Calculated properties

1. amorphous InGaZnO4, Zn atom (bonded to 4 O; 3.62 Å from the defect) at interstitial H (charge -1; as H on metal; nearest metals Zn at 1.6 Å, Ga at 1.8 Å, Ga at 2.7 Å, In at 3.1 Å and Ga at 3.3 Å): r2SCAN meta-GGA (remark: such values missed their lab check; a learned potential made the glass; usually not the lowest form at this charge) quadrupole coupling C_Q of ⁶⁷Zn 27.4 MHz, field-gradient asymmetry η 0.38